Compound, Space group, Functional, Volume-normalized absorption cross section of a small nanosphere in water (400–700 nm) [μm²/μm³], Volume-normalized absorption cross section of a small nanosphere in water (700–1350 nm) [μm²/μm³]
CaPd8Cu4, I4/mmm, DFT (r2SCAN), 17, 5.4
Tm2Au2Sn, P42/mnm, DFT (r2SCAN), 16, 3.8
NiInSb, F-43m, DFT (r2SCAN), 13, 4.5
Ba2Ag3Ge, Pmm2, DFT (r2SCAN), 29, 6.1
Y4Ag3, I4/mmm, DFT (r2SCAN), 19, 7.1
Sr3CaZn4, P4/mmm, DFT (r2SCAN), 37, 7.4
Ti3Ni2Zn3, P-62m, DFT (r2SCAN), 14, 4.6
TaRhGa, P-6m2, DFT (r2SCAN), 10, 5.1